Formula & Case & Functional & Remark & Result \\
\hline
ZrCl$_{4}$/α-cristobalite SiO$_{2}$(101), surface groups: 2.4 OSiMe3 nm⁻² + 2.4 OH nm⁻² & associative (non-dissociative) adsorption at 0.61 nm⁻² & r²SCAN+rVV10 & not checked against measurements; distant slab atoms move, so it may depend on the cell's size; one of several forms of this termination & binding energy to the surface (negative if bound) -0.99 eV \\
SiMe3(NHSiMe3) adsorbed on amorphous Al2O3 with 7.2 F per nm² & associative (non-dissociative) adsorption at 0.45 nm⁻² & RPBE-D3//r²SCAN+rVV10 & not checked against measurements; one small patch, and a learned potential made the glass; the surface is metastable, as it has a lower form; a bond of the surface opens & binding energy to the surface (negative if bound) -1.80 eV \\
BF$_{3}$ adsorbed on the Mo(110) surface & - & rev-vdW-DF2 & this method missed its lab check & ΔE$_{ads}$ (negative for stable adsorption) -0.65 eV; formation energy (gas-phase references: HF, BH$_{3}$, H$_{2}$) -4.80 eV \\
HCOOH* on O-precovered Ru(0001), 11.8 O nm⁻² & slab area 1.02 × 10⁻¹⁴ cm² per cell & r²SCAN+rVV10//rev-vdW-DF2 & the same calculation in rev-vdW-DF2 missed its lab check on clean surfaces & ΔE$_{ads}$ (negative for stable adsorption) -0.87 eV; change in E$_{ads}$ with respect to the pristine surface (positive = less strongly bound) 0.15 eV \\
aminated m-HfO$_{2}$(001) (3.8 bridging NH$_{2}$, 3.8 bridging OH per nm²) with adsorbed MoO$_{2}$Cl$_{2}$ & associative (non-dissociative) adsorption at 0.95 nm⁻² & rev-vdW-DF2//r²SCAN+rVV10 & not checked against measurements; the surface is metastable, as it has a lower form & binding energy to the surface (negative if bound) -1.52 eV \\
ZrCl4 adsorbed on bare rutile SnO2(110) & coverage 0.78 per nm², intact & RPBE-D3//r²SCAN+rVV10 & not checked against measurements; partly dissociated, with a bond stretched by over 18%; depends on the slab's thickness; at best metastable, as a reacted form is lower in r2SCAN+rVV10 & binding energy to the surface (negative if bound) -2.49 eV \\
BCl$_{3}$ on a Si(100)-(2×1) slab whose dimers each hold one OH and one H, with all OH on the same side of the row & associative (non-dissociative) adsorption at 0.85 nm⁻² & ωB97M-V//r²SCAN+rVV10 & not checked against measurements; at best metastable, as a reacted form is lower in r2SCAN+rVV10 & binding energy to the surface (negative if bound) -1.20 eV \\
InMe3 adsorbed on fluorinated anatase TiO2(101), with 5.2 terminal F and 5.2 bridging F per nm² & coverage 0.86 per nm², intact & r²SCAN+rVV10 & not checked against measurements; the gap nearly closes, so it's sensitive to the cell and method; at best metastable, as a reacted form is lower in r2SCAN+rVV10 & binding energy to the surface (negative if bound) -0.80 eV \\